atomic H on acac-precovered Mo(110) (2.3 acac/nm²), 1.75 nm² cell, acac: acetylacetonate / rev-vdW-DF2 (remark: the layer has a lower arrangement that the search missed) / sum of net atomic Bader charges over the adsorbate -0.44 e / work-function difference between the surface with and without the adsorbate -0.06 eV / upper end of the adsorbate's harmonic vibrational spectrum 1339 cm⁻¹
CH3 on acac-precovered Ir(211) (1.6 acac/nm²), 1.82 nm² cell, acac: acetylacetonate / rev-vdW-DF2 (remark: the layer has a lower arrangement that the search missed; the search may have missed a lower arrangement of the layer) / sum of net atomic Bader charges over the adsorbate -0.12 e / work-function difference between the surface with and without the adsorbate -0.05 eV / upper end of the adsorbate's harmonic vibrational spectrum 3024 cm⁻¹